Simulation summary

compound  space group  method  remark  energy of mixing from BiScO3 and BiTiO3 in the R3c structure [meV/atom]
Bi2ScTiO6  R3  SevenNet-0 (machine-learned potential)  doubtful: the cell and its end members may not have kept one structure  -8.014